First-principles data

Task: estimate the MACE-MPA-0 (machine-learned potential) result for Sc3Zr [Pm-3m].
Answer: minimum optical phonon frequency ω_min at the Γ point (imaginary modes negative) 119.9 cm^-1

Q: What does PET-OMAD-S+D3(BJ) (machine-learned potential) give for alpha-PbO2 [Pbcn] (+1% uniaxial strain along [100])?
A: The minimum optical phonon frequency ω_min at the Γ point (imaginary modes negative) is 67.15 cm^-1.

Task: estimate the hybrid DFT (HSE06) result for Si5C [P3m1] (-1.6% biaxial strain in the (0001) plane).
Answer: minimum optical phonon frequency ω_min at the Γ point (imaginary modes negative) 106.8 cm^-1

Task: estimate the SevenNet-0 (machine-learned potential) result for Ga4GeAs2Se [I-42m].
Answer: minimum optical phonon frequency ω_min at the Γ point (imaginary modes negative) 71.80 cm^-1